We ran PBEsol on HSE06 geometries on an Os_Zr center in monoclinic zirconium oxide (charge -1, spin 1/2, about C1 symmetry, nucleus: Zr with 7 O at 2.04 to 2.29 Å, 3.34 Å from the atom with the most spin) (remark: hardly checked against measurements for such a metal; the isotropic part is numerically unsure by about 3 MHz; the isotropic part lacks core polarization) and found that its isotropic ⁹¹Zr hyperfine coupling a is -13.0 MHz.